Simulation summary

Formula & Space group & Case & Method & Remark & Result \\
\hline
MgRh5Zn4(110) surface & No. 123 & 6.4-Å-thick slab & HISS & - & density of states within about 0.2 eV of the Fermi level 0.485 states/eV per atom \\
Ba5Bi2OSe & P4/mmm & Sb substituting for Se, 1 in 4 & HSE & - & computed widest gap near the Fermi level 1.190 eV; computed gap between filled and empty levels 0.000 eV \\
SnGe8C & No. 8 & neutral native Ge interstitial (Ge_i), pure-element reservoirs, 30-atom supercell & r²SCAN & doubtful: the reference from which the result counts may be unsound & formation energy -0.4 eV \\
purple plague (AuAl2) & Fm-3m & Ir substituting for Al, 1 in 16 & HISS & - & density of states within about 0.4 eV of the Fermi level 0.290 states/eV per atom \\
CuAg3Mo2Te8 & No. 22 & - & DFT-LDA & doubtful: it includes the strain energy of another functional's geometry & formation energy 0.1 eV/atom \\
Mg3SeTe2 & No. 9 & - & r²SCAN & - & formation energy -1.2 eV/atom \\
Mg3ZnV2O8 & No. 166 & - & GGA-PBEsol & - & net magnetic moment 0.1 μB/atom \\
Mg3Rh3Bi & No. 166 & neutral Bi-on-Mg antisite defect (Bi_Mg), 28-atom simulation cell & r²SCAN & - & mean outward shift of the defect site's first shell of neighbours 0.018 Å; largest shift of a host atom 0.167 Å \\
La6As2P3Se & P-1 & neutral H interstitial, 36-atom cell & optB88-vdW & - & density of states within about 0.4 eV of the Fermi level 0.182 states/eV per atom \\
YCu3Ga2 & Cmmm & - & HSE & - & density of states within about 0.4 eV of the Fermi level 0.300 states/eV per atom \\
In8PCAs6 & No. 38 & widely separated impurity pair & HSE & doubtful: it includes the strain energy of another functional's geometry & interaction energy of the pair (negative for attraction) -0.069 eV \\
Cs2CuAs & No. 63 & - & HSE & - & computed band gap 1.7 eV \\
TiCo & No. 221 & vanadium substituting for Co, 1/16 substitution & GGA-PBEsol & - & density of states within about 0.4 eV of the Fermi level 1.077 states/eV per atom; spin polarisation near the Fermi level 12.73 %; largest spin moment on one atom 0.815 μB \\
V2Pt & Fmmm & (001) surface, 17.6 Å film & optB88-vdW & - & density of states within about 0.2 eV of the Fermi level 1.366 states/eV per atom \\
Ba2Sr2TiCoO8 & Amm2 & - & PET-OMat-S (machine-learned potential) & - & transverse speed of sound in a polycrystal 3.200 km/s; elastic Debye temperature 435.1 K \\
La2Ni2Ga & No. 15 & - & GGA-PBEsol & - & density of states within about 0.2 eV of the Fermi level 0.701 states/eV per atom; shear modulus (Hill average) 28.92 GPa; Young's modulus (Hill average) 77.64 GPa; Poisson's ratio (Hill average) 0.342; longitudinal speed of sound in a polycrystal 3.922 km/s; transverse speed of sound in a polycrystal 1.920 km/s \\
ZrRu6P4 & No. 187 & neutral missing Ru atom (V_Ru) (4-fold site), 33-atom simulation cell & r²SCAN & - & mean outward shift of the defect site's first shell of neighbours -0.062 Å; largest shift of a host atom 0.120 Å \\
Ag2Ga4As2SeS3 & C2 & - & GGA-PBEsol & - & transverse speed of sound in a polycrystal 2.260 km/s; elastic Debye temperature 268.6 K \\
HfPt6Cu & No. 123 & Mn substituting for Cu (Mn_Cu), 1/4 substitution & r²SCAN & - & substitution energy -1.5 eV \\
MgNi2Cu3(0001) surface & No. 166 & 6.3-Å-thick slab & BEEF-vdW & doubtful: it includes the strain energy of another functional's geometry & surface energy 1.1 J/m2 \\
HfS & I41md & (110) surface, 11.9 Å film & GGA-PBEsol & - & work function 3.0 eV \\
Ca2Pd3Sb2 & No. 12 & neutral missing Sb atom (V_Sb), pure-element reservoirs, 28-atom supercell & GGA-PBEsol & - & formation energy 2.3 eV \\
ScSbTe(100) surface & No. 139 & 8.3-Å-thick slab & HSE & doubtful: it includes the strain energy of another functional's geometry & surface energy 0.5 J/m2 \\
Mn5Os & P1 & - & HSE & doubtful: it relaxed to a cell whose proportions differ from the given one's by over 8% & density of states within about 0.4 eV of the Fermi level 0.622 states/eV per atom \\
In3AsS3(010) surface & No. 8 & 4.0-Å-thick slab & r²SCAN & doubtful & ionization energy 6.0 eV \\
Mo4BSi & P4/mcc & (101) surface, 7.4 Å film & HSE & - & density of states within about 0.2 eV of the Fermi level 0.402 states/eV per atom \\
Mg2Pd3Sb(11-20) surface & No. 164 & 4.5-Å-thick slab & HSE & doubtful & density of states within about 0.2 eV of the Fermi level 0.244 states/eV per atom \\
V2Pt9Au & No. 123 & Ni substituting for Pt (Ni_Pt) (site 4 of 4), 1/18 substitution & r²SCAN+rVV10 & doubtful: the run may have ended in a false, metastable or unconverged electronic or spin state & density of states within about 0.4 eV of the Fermi level 0.886 states/eV per atom; spin polarisation near the Fermi level 23.14 %; net spin moment of the cell 4.98 μB \\
Mn5CuGe2 & No. 38 & - & r²SCAN & - & mean distance from Cu to its 12 nearest neighbours 2.653 Å \\
Pb6SSe3Te2 & No. 12 & neutral Se-on-Pb antisite defect (Se_Pb) (site 2 of 2), 36-atom simulation cell & r²SCAN & - & computed widest gap near the Fermi level 0.706 eV; computed gap between filled and empty levels 0.706 eV \\
CoCu & R-3m & (10-11) surface, 6.4 Å film & r²SCAN & - & surface energy 2.2 J/m2 \\
CeRuSn & No. 12 & - & r²SCAN+SOC & doubtful: the average over energy may be far from the value at the Fermi level itself, and can even change the other way & density of states within about 0.2 eV of the Fermi level 1.055 states/eV per atom \\